First-principles data

Calculations on a (221)-oriented orthorhombic SrCoO2 surface (Cmcm, No. 63) with r2SCAN meta-GGA yield a surface energy per unit area of 0.89 J/m². With HSE06 hybrid DFT, we obtain for orthorhombic LiCr3O8 (Pnnm, No. 58) a computed bandgap of 3.32 eV. With r2SCAN meta-GGA, we obtain for the (10-1) surface of Cs2Bi4Se7 (P21/m) a surface energy per unit area of 0.25 J/m². Calculations on orthorhombic ZrTi2Te (Cmcm, No. 63) with r2SCAN meta-GGA yield a bulk modulus K of 115 GPa.